DFT (PBEsol) gives tetragonal Sr2Ti2Bi2OF2 in No. 139 a formation energy of -2.20 eV per atom. hybrid DFT (HSE06) predicts that In2HfC in P63/mmc has a formation energy of 0.80 eV per atom. optB88-vdW gives V2Ru3Ir3 in R-3m a computed band gap of 0.00 eV. PET-OMat-S (machine-learned potential) predicts that rhombohedral Hf3RuC2N2 in No. 166 has a bulk modulus of 247 GPa.